DFT results

When zinc antimonide (ZnSb) (P63/mmc, No. 194) is calculated with r2SCAN+rVV10, the crystal density is 7.05 g/cm³, the E_coh is 2.14 eV atom⁻¹ and the Fermi-level density of states is 0.367 per eV per atom. In experiments on ZnSb (Pbca), the density is 6.383 g/cm³. We ran r²SCAN on Li2CuF6 (P42/mnm) and found that its net magnetization is 0.00 Bohr magnetons per atom. We ran r²SCAN on Ga5Ge2 (P21/c) and found that its net magnetization is 0.00 Bohr magnetons per atom. When nickel cobalt oxide (NiCoO3) (Fddd, No. 70) is calculated with r2SCAN+U, the volume is 10.0 Å^3/atom. When Mn5CP2 (Pmna, No. 53) is calculated with r2SCAN+rVV10, the crystal density is 5.62 g/cm³, the signed distance to the hull of all other phases (positive above) is 172 meV/atom, the E_coh is 4.30 eV atom⁻¹ and the Fermi-level density of states is 0.28 per eV per atom. When niobium arsenide (Nb3As4) (P63/mmc, No. 194) is calculated with r2SCAN+rVV10, the crystal density is 7.43 g/cm³, the E_coh is 5.26 eV atom⁻¹ and the Fermi-level density of states is 0.361 per eV per atom. We ran r²SCAN on ZnAl2Se4 (Imma) and found that its shear modulus μ is 37 GPa and its modulus of elasticity in tension is 95 GPa. When Al2SbAs (I-42d) is calculated with HSE06, the calculated minimum direct band gap is 1.84 eV. We ran r2SCAN+rVV10 on MnSb2Se5 (Cc) and found that its crystal density is 5.37 g/cm³, its signed distance to the hull of all other phases (positive above) is 80 meV/atom, its E_coh is 3.18 eV atom⁻¹ and its Fermi-level density of states is 0.18 per eV per atom. When MgTi2CN2 (P-3m1, No. 164) (double counting: fixed, bands: r2scan, kelvin: 600) is calculated with r2SCAN+DMFT at 600 K with a fixed double counting, the magnetic-ion share of the DMFT DOS at the gap edge where that share is smaller (0 if gapless or if a wide band sets the gap) is 0.00 %. We ran HSE06 on AgHg6InSi4O4F24 (C2, No. 5) and found that its calculated E_gap is 1.08 eV. We ran r²SCAN on molybdenum technetium carbide (Mo3TcC2) (Pc, No. 7) and found that its net magnetization is 0.00 Bohr magnetons per atom.